First-principles data

crystal, space group, theory, result, observed
monoclinic BiAlS2, P2_1, DFT-r2SCAN, mass per unit volume 4.90 g/cm³; E_hull (compound itself excluded from the hull) 105 meV atom⁻¹; cohesive energy per atom 3.75 eV atom⁻¹, -
tetragonal Cs3YF6, I4/mmm, DFT-r2SCAN, mass per unit volume 3.95 g/cm³; E_hull (compound itself excluded from the hull) 82 meV atom⁻¹; cohesive energy per atom 4.64 eV atom⁻¹, -
monoclinic YSb3Se6, P2_1/m, r2SCAN+rVV10, mass per unit volume 5.73 g/cm³; E_hull (compound itself excluded from the hull) 46 meV atom⁻¹; cohesive energy per atom 3.61 eV atom⁻¹, -
triclinic PdSeI2, P-1, optB86b-vdW, mass per unit volume 6.23 g/cm³; E_hull (compound itself excluded from the hull) 26 meV atom⁻¹, -
hexagonal Hf5Ge3, P6_3/mcm, DFT-PBEsol, mass per unit volume 12.41 g/cm³; E_hull (compound itself excluded from the hull) 2 meV atom⁻¹; Fermi-level density of states 0.39 per eV per atom, -
tetragonal Ti4CrGe3, I4/mcm, DFT-r2SCAN, mass per unit volume 6.23 g/cm³; E_hull (compound itself excluded from the hull) 21 meV atom⁻¹; cohesive energy per atom 4.86 eV atom⁻¹; Fermi-level density of states 0.56 per eV per atom, -
perovskite KMgH3, -, DFT-r2SCAN, mass per unit volume 1.74 g/cm³; E_hull (compound itself excluded from the hull) -17 meV atom⁻¹; cohesive energy per atom 2.28 eV atom⁻¹, -
tetragonal Ti5TaCo4, P4/mmm, DFT-r2SCAN, mass per unit volume 7.68 g/cm³; E_hull (compound itself excluded from the hull) 17 meV atom⁻¹; cohesive energy per atom 5.34 eV atom⁻¹; Fermi-level density of states 0.68 per eV per atom, -
orthorhombic Sc2SiSe, Cmcm, r2SCAN+rVV10, mass per unit volume 4.30 g/cm³; E_hull (compound itself excluded from the hull) 0 meV atom⁻¹; cohesive energy per atom 5.39 eV atom⁻¹; Fermi-level density of states 0.44 per eV per atom, -
rhombohedral Ca5Y3Se8, R-3m, DFT-r2SCAN, mass per unit volume 4.56 g/cm³; E_hull (compound itself excluded from the hull) 16 meV atom⁻¹; cohesive energy per atom 4.88 eV atom⁻¹; Fermi-level density of states 0.34 per eV per atom, -
orthorhombic HfAsTe, Immm, r2SCAN+D4, mass per unit volume 9.47 g/cm³; E_hull (compound itself excluded from the hull) 10 meV atom⁻¹; Fermi-level density of states 0.11 per eV per atom, -
monoclinic NaIrF5, C2/c, DFT-r2SCAN, mass per unit volume 5.01 g/cm³; E_hull (compound itself excluded from the hull) 6 meV atom⁻¹; cohesive energy per atom 3.89 eV atom⁻¹, -
L10 FePt, -, DFT-r2SCAN, mass per unit volume 14.98 g/cm³; E_hull (compound itself excluded from the hull) -49 meV atom⁻¹; cohesive energy per atom 5.51 eV atom⁻¹; Fermi-level density of states 0.62 per eV per atom, "FePt (tetraferroplatinum, P4/mmm): density = 15.07 g/cm³"
cubic Hf3ZnO, Pm-3m, DFT-r2SCAN, mass per unit volume 12.32 g/cm³; E_hull (compound itself excluded from the hull) 281 meV atom⁻¹; cohesive energy per atom 5.67 eV atom⁻¹; Fermi-level density of states 0.62 per eV per atom, -
wurtzite MgTe, -, DFT-r2SCAN, mass per unit volume 3.73 g/cm³; E_hull (compound itself excluded from the hull) -526 meV atom⁻¹; cohesive energy per atom 3.05 eV atom⁻¹, "density = 3.86 g/cm³ (wurtzite, calculated (X-ray) density); MgTe (phase not stated): cohesive energy = 2.86 eV per atom (heats of formation)"
tetragonal Hf3Cu4, I4/mmm, DFT-r2SCAN, mass per unit volume 11.77 g/cm³; E_hull (compound itself excluded from the hull) 38 meV atom⁻¹; cohesive energy per atom 5.10 eV atom⁻¹; Fermi-level density of states 0.37 per eV per atom, -
α-NaFeO2, R-3m, r2SCAN+U, mass per unit volume 4.33 g/cm³; E_hull (compound itself excluded from the hull) -52 meV atom⁻¹, NaFeO2 (phase not stated): density = 4.05 g/cm³
rhombohedral Bi2Ge3Se6, R-3m, optB86b-vdW, mass per unit volume 6.61 g/cm³; E_hull (compound itself excluded from the hull) 11 meV atom⁻¹, -
orthorhombic K2PdAs2, Cmcm, r2SCAN+rVV10, mass per unit volume 4.05 g/cm³; E_hull (compound itself excluded from the hull) -68 meV atom⁻¹; cohesive energy per atom 3.09 eV atom⁻¹, -
chalcopyrite BeGeAs2, -, DFT-r2SCAN, mass per unit volume 4.85 g/cm³; E_hull (compound itself excluded from the hull) -65 meV atom⁻¹; cohesive energy per atom 3.59 eV atom⁻¹, -
orthorhombic AgAlSeS, Pmm2, r2SCAN+rVV10, mass per unit volume 4.53 g/cm³; E_hull (compound itself excluded from the hull) 44 meV atom⁻¹; cohesive energy per atom 3.93 eV atom⁻¹, -
Tl-1201 (TlSr2CuO5), P4/mmm, DFT-r2SCAN, mass per unit volume 7.11 g/cm³; cohesive energy per atom 4.44 eV atom⁻¹; Fermi-level density of states 0.32 per eV per atom, -
Sr2IrO5, Pnma, r2SCAN+rVV10, mass per unit volume 6.97 g/cm³; E_hull (compound itself excluded from the hull) 4 meV atom⁻¹; cohesive energy per atom 5.34 eV atom⁻¹, -
tetragonal Os2Al3, I4/mmm, DFT-r2SCAN, mass per unit volume 11.21 g/cm³; E_hull (compound itself excluded from the hull) 12 meV atom⁻¹; cohesive energy per atom 5.96 eV atom⁻¹; Fermi-level density of states 0.29 per eV per atom, -
hexagonal YFeO3, P6_3/mmc, DFT-r2SCAN, mass per unit volume 5.11 g/cm³; E_hull (compound itself excluded from the hull) 38 meV atom⁻¹; cohesive energy per atom 6.24 eV atom⁻¹, "YFeO3 (perovskite, Pnma): density = 5.667 g/cm³ (from unit-cell volume)"
hexagonal Ni3InSn2, P6/mmm, DFT-r2SCAN, mass per unit volume 8.60 g/cm³; E_hull (compound itself excluded from the hull) -9 meV atom⁻¹; cohesive energy per atom 4.05 eV atom⁻¹; Fermi-level density of states 0.33 per eV per atom, -
monoclinic RuNbO4, C2/m, DFT-r2SCAN, mass per unit volume 6.40 g/cm³; E_hull (compound itself excluded from the hull) 87 meV atom⁻¹; cohesive energy per atom 6.06 eV atom⁻¹; Fermi-level density of states 0.17 per eV per atom, -
rhombohedral K3Cu3P2, R-3m, DFT-r2SCAN, mass per unit volume 3.31 g/cm³; E_hull (compound itself excluded from the hull) -39 meV atom⁻¹, -
rhombohedral Mn7F16, R-3, r2SCAN+U, mass per unit volume 3.64 g/cm³; E_hull (compound itself excluded from the hull) 30 meV atom⁻¹, -
monoclinic ScNb2O6, P2_1/c, DFT-r2SCAN, mass per unit volume 5.08 g/cm³; E_hull (compound itself excluded from the hull) 45 meV atom⁻¹; cohesive energy per atom 6.88 eV atom⁻¹; Fermi-level density of states 0.33 per eV per atom, -
hexagonal Zr3Al3C5, P6_3/mmc, DFT-r2SCAN, mass per unit volume 5.13 g/cm³; E_hull (compound itself excluded from the hull) -3 meV atom⁻¹; cohesive energy per atom 6.68 eV atom⁻¹; Fermi-level density of states 0.08 per eV per atom, density = 5.02 g/cm³ (ceramic)
tetragonal LiScSn, P4/nmm, DFT-r2SCAN, mass per unit volume 4.42 g/cm³; E_hull (compound itself excluded from the hull) 65 meV atom⁻¹; cohesive energy per atom 3.53 eV atom⁻¹; Fermi-level density of states 0.34 per eV per atom, -